Calculated properties

amorphous In-Ga oxide (In:Ga = 1:1), In atom (bonded to 5 O; 3.66 Å from the defect) at interstitial H (charge -1; as a hydroxyl; nearest metals Ga at 2.3 Å, In at 2.6 Å, In at 2.7 Å, Ga at 2.7 Å and Ga at 2.7 Å) by r²SCAN (remark: not checked against measurements; a learned potential made the glass; metals trap two of the electrons, and in HSE06 such forms are almost never as stable as charge +1; includes a lasting rearrangement of the glass; without the cell's charged background, about 0.2 eV higher per unit of positive charge; with the core hole its sign may differ) -> initial-state chemical shift of the In 1s binding energy from its mean in the defect-free film 0.21 eV, ΔE_B(In 1s, initial state) with respect to the same site in the defect-free cell 0.21 eV
amorphous In-Zn oxide (In:Zn = 1:2), In atom (bonded to 5 O and 1 H; to 6 O without the defect; 1.95 Å from the defect) at interstitial H (charge -1; as H on metal; nearest metals Zn at 1.7 Å, In at 2.0 Å, Zn at 2.7 Å, In at 2.8 Å and Zn at 2.9 Å) by r²SCAN (remark: not checked against measurements; a learned potential made the glass; usually not the lowest form at this charge; includes a lasting rearrangement of the glass; without the cell's charged background, about 0.2 eV higher per unit of positive charge; with the core hole its sign may differ) -> initial-state chemical shift of the In 1s binding energy from its mean in the defect-free film -0.05 eV, ΔE_B(In 1s, initial state) with respect to the same site in the defect-free cell 0.32 eV
a-InGaZnO (In:Ga:Zn = 1:4:1), In atom (with a share of the trapped electrons; neighbours O at 2.22, 2.31, 2.32 and 2.45 Å; nearest metal In at 2.84 Å; 3.53 Å from the defect) at interstitial H (charge -1; as a hydroxyl; nearest metals Zn at 2.7 Å, In at 2.7 Å, In at 3.1 Å, Zn at 3.2 Å and Ga at 3.3 Å) by r²SCAN (remark: not checked against measurements; a learned potential made the glass; metals trap two of the electrons, and in HSE06 such forms are almost never as stable as charge +1; without the cell's charged background, about 0.2 eV higher per unit of positive charge; with the core hole its sign may differ) -> initial-state chemical shift of the In 1s binding energy from its mean in the defect-free film 0.46 eV, ΔE_B(In 1s, initial state) with respect to the same site in the defect-free cell 0.03 eV
a-InZnO (In:Zn = 5:1), In atom (bonded to 5 O; 3.22 Å from the defect) at interstitial H (charge -1; as H on metal; nearest metals In at 1.9 Å, In at 2.0 Å, In at 2.8 Å, Zn at 3.0 Å and In at 3.2 Å) by r²SCAN (remark: not checked against measurements; a learned potential made the glass; usually not the lowest form at this charge; includes a lasting rearrangement of the glass; without the cell's charged background, about 0.2 eV higher per unit of positive charge; with the core hole its sign may differ) -> initial-state chemical shift of the In 1s binding energy from its mean in the defect-free film 0.20 eV, ΔE_B(In 1s, initial state) with respect to the same site in the defect-free cell -0.01 eV
a-InZnO (In:Zn = 1:1), In atom (bonded to 6 O; 3.83 Å from the defect) at interstitial H (charge -1; as H on metal; nearest metals Zn at 1.6 Å, Zn at 1.6 Å, In at 2.9 Å, In at 2.9 Å and In at 3.2 Å) by r²SCAN (remark: not checked against measurements; a learned potential made the glass; usually not the lowest form at this charge; includes a lasting rearrangement of the glass; without the cell's charged background, about 0.2 eV higher per unit of positive charge; with the core hole its sign may differ) -> initial-state chemical shift of the In 1s binding energy from its mean in the defect-free film 0.17 eV, ΔE_B(In 1s, initial state) with respect to the same site in the defect-free cell 0.04 eV
a-InZnO (In:Zn = 2:1), In atom (neighbours O at 2.13, 2.14, 2.18, 2.23 and 2.24 Å; H at 1.95 Å; nearest metal Zn at 3.29 Å; 1.95 Å from the defect) at an O vacancy holding one H (charge -1; as H on metal; the missing O was bonded to 4 In; nearest metals In at 2.0 Å, In at 2.2 Å, In at 2.3 Å, In at 2.6 Å and Zn at 3.5 Å) by r²SCAN (remark: not checked against measurements; a learned potential made the glass; it may ionize in a larger cell; metals trap two of the electrons, and in HSE06 such forms are almost never as stable as charge +1; without the cell's charged background, about 0.2 eV higher per unit of positive charge; with the core hole its sign may differ) -> initial-state chemical shift of the In 1s binding energy from its mean in the defect-free film -0.09 eV, ΔE_B(In 1s, initial state) with respect to the same site in the defect-free cell -0.08 eV
amorphous In-Ga-Zn oxide (In:Ga:Zn = 3:1:2), In atom (bonded to 6 O; to 5 O without the defect; 2.93 Å from the defect) at an O vacancy (charge +2; the missing O was bonded to 2 In, 1 Ga and 1 Zn; nearest metals In at 1.9 Å, Ga at 2.0 Å, In at 2.6 Å, In at 2.9 Å and Zn at 3.2 Å) by r²SCAN (remark: not checked against measurements; a learned potential made the glass; includes a lasting rearrangement of the glass; without the cell's charged background, about 0.2 eV higher per unit of positive charge; with the core hole its sign may differ) -> initial-state chemical shift of the In 1s binding energy from its mean in the defect-free film 0.35 eV, ΔE_B(In 1s, initial state) with respect to the same site in the defect-free cell 0.06 eV
a-InGaZnO (In:Ga:Zn = 3:2:1), In atom (bonded to 5 O; 3.94 Å from the defect) at an O vacancy holding one H (charge -1; as H on metal; the missing O was bonded to 2 In, 1 Ga and 1 Zn; nearest metals Ga at 1.6 Å, In at 2.1 Å, In at 2.2 Å, Zn at 2.9 Å and Zn at 3.0 Å) by r²SCAN (remark: not checked against measurements; a learned potential made the glass; it may ionize in a larger cell; metals trap two of the electrons, and in HSE06 such forms are almost never as stable as charge +1; without the cell's charged background, about 0.2 eV higher per unit of positive charge; with the core hole its sign may differ) -> initial-state chemical shift of the In 1s binding energy from its mean in the defect-free film 0.45 eV, ΔE_B(In 1s, initial state) with respect to the same site in the defect-free cell 0.03 eV
amorphous In-Ga-Zn oxide (In:Ga:Zn = 2:1:3), In atom (bonded to 6 O; 2.68 Å from the defect) at interstitial H (charge +1; as a hydroxyl; nearest metals In at 2.7 Å, In at 2.8 Å, Zn at 2.8 Å, Zn at 2.8 Å and Ga at 3.1 Å) by r²SCAN (remark: not checked against measurements; a learned potential made the glass; includes a lasting rearrangement of the glass; without the cell's charged background, about 0.2 eV higher per unit of positive charge; with the core hole its sign may differ) -> initial-state chemical shift of the In 1s binding energy from its mean in the defect-free film 0.35 eV, ΔE_B(In 1s, initial state) with respect to the same site in the defect-free cell 0.14 eV
a-InGaZnO (In:Ga:Zn = 4:1:1), In atom (bonded to 5 O; 3.25 Å from the defect) at interstitial H (charge +1; as a hydroxyl; nearest metals Zn at 2.5 Å, In at 2.6 Å, In at 2.6 Å, In at 3.3 Å and Zn at 3.4 Å) by r²SCAN (remark: not checked against measurements; a learned potential made the glass; without the cell's charged background, about 0.2 eV higher per unit of positive charge; with the core hole its sign may differ) -> initial-state chemical shift of the In 1s binding energy from its mean in the defect-free film 0.05 eV, ΔE_B(In 1s, initial state) with respect to the same site in the defect-free cell 0.02 eV
a-InGaO (In:Ga = 1:2), In atom (bonded to 6 O; to 5 O without the defect; 2.83 Å from the defect) at interstitial H (charge -1; as a hydroxyl; nearest metals Ga at 2.5 Å, Ga at 2.6 Å, In at 2.6 Å, Ga at 2.8 Å and In at 2.8 Å) by r²SCAN (remark: not checked against measurements; a learned potential made the glass; metals trap two of the electrons, and in HSE06 such forms are almost never as stable as charge +1; includes a lasting rearrangement of the glass; without the cell's charged background, about 0.2 eV higher per unit of positive charge; with the core hole its sign may differ) -> initial-state chemical shift of the In 1s binding energy from its mean in the defect-free film 0.27 eV, ΔE_B(In 1s, initial state) with respect to the same site in the defect-free cell 0.28 eV
a-InGaZnO (In:Ga:Zn = 2:3:1), In atom (bonded to 5 O; 2.53 Å from the defect) at an O vacancy (charge +2; the missing O was bonded to 2 Ga and 1 Zn; nearest metals Zn at 2.2 Å, In at 2.5 Å, Ga at 2.7 Å, Ga at 3.0 Å and Zn at 3.2 Å) by r²SCAN (remark: not checked against measurements; a learned potential made the glass; without the cell's charged background, about 0.2 eV higher per unit of positive charge; with the core hole its sign may differ) -> initial-state chemical shift of the In 1s binding energy from its mean in the defect-free film 0.06 eV, ΔE_B(In 1s, initial state) with respect to the same site in the defect-free cell -0.16 eV
a-InGaZnO (In:Ga:Zn = 10:1:1), In atom (bonded to 6 O; to 5 O without the defect; 2.68 Å from the defect) at interstitial H (charge -1; as a hydroxyl; nearest metals In at 2.7 Å, In at 2.8 Å, In at 2.8 Å, In at 3.0 Å and In at 3.0 Å) by r²SCAN (remark: not checked against measurements; a learned potential made the glass; metals trap two of the electrons, and in HSE06 such forms are almost never as stable as charge +1; includes a lasting rearrangement of the glass; without the cell's charged background, about 0.2 eV higher per unit of positive charge; with the core hole its sign may differ) -> initial-state chemical shift of the In 1s binding energy from its mean in the defect-free film -0.32 eV, ΔE_B(In 1s, initial state) with respect to the same site in the defect-free cell -0.30 eV
glassy In2O3, In atom (bonded to 6 O; 2.42 Å from the defect) at an O vacancy holding two H (charge +2; as one H on metal and a hydroxyl; the missing O was bonded to 4 In; nearest metals In at 2.0 Å, In at 2.3 Å, In at 2.4 Å, In at 2.9 Å and In at 4.0 Å) by r²SCAN (remark: not checked against measurements; a learned potential made the glass; without the cell's charged background, about 0.2 eV higher per unit of positive charge; with the core hole its sign may differ) -> initial-state chemical shift of the In 1s binding energy from its mean in the defect-free film 0.01 eV, ΔE_B(In 1s, initial state) with respect to the same site in the defect-free cell 0.57 eV
amorphous In-Ga oxide (In:Ga = 3:1), In atom (bonded to 5 O and 1 H; to 6 O without the defect; 2.26 Å from the defect) at an O vacancy holding one H (charge +1; as H on metal; the missing O was bonded to 4 In; nearest metals In at 1.9 Å, In at 2.3 Å, In at 2.6 Å, In at 2.8 Å and In at 3.3 Å) by r²SCAN (remark: not checked against measurements; a learned potential made the glass; without the cell's charged background, about 0.2 eV higher per unit of positive charge; with the core hole its sign may differ) -> initial-state chemical shift of the In 1s binding energy from its mean in the defect-free film -0.29 eV, ΔE_B(In 1s, initial state) with respect to the same site in the defect-free cell 0.29 eV
a-InGaZnO (In:Ga:Zn = 2:1:1), In atom (bonded to 6 O; to 5 O without the defect; 3.33 Å from the defect) at an O vacancy with one H 3.1 Å away (charge -1; as H on metal; the missing O was bonded to 1 Ga and 2 Zn; the metals nearest to the vacant site are Zn at 1.6 Å, Ga at 1.6 Å, Zn at 2.2 Å, Zn at 2.6 Å and In at 3.3 Å) by r²SCAN (remark: not checked against measurements; a learned potential made the glass; the structure isn't a minimum in HSE06; it may ionize in a larger cell; metals trap two of the electrons, and in HSE06 such forms are almost never as stable as charge +1; without the cell's charged background, about 0.2 eV higher per unit of positive charge; with the core hole its sign may differ) -> initial-state chemical shift of the In 1s binding energy from its mean in the defect-free film -0.54 eV, ΔE_B(In 1s, initial state) with respect to the same site in the defect-free cell -0.49 eV